First-principles data

Formula  System  Functional  Remark  Calculated band centre of the majority-spin Mn d impurity band in the band gap above the VBM [eV]  Calculated minimum energy of the spin-majority Mn d level in the band gap, measured from the valence band maximum [eV]  Calculated highest energy of the majority-spin Mn d-like gap state above the top of the valence band [eV]  Electron filling of the spin-majority Mn d-derived gap level [%]  Mn contribution to the Mn d level within the band gap, majority-spin channel [%]
Si (Fd-3m) with Mn on 1.56% of the Si sites (7.7×10²⁰ cm⁻³)  periodic array of neutral dopants, at the undoped r2SCAN lattice, site symmetry -43m, no spin-orbit coupling  r2SCAN  not checked against measurements; the valence band edge is ill-defined  0.29  0.01  0.57  54  30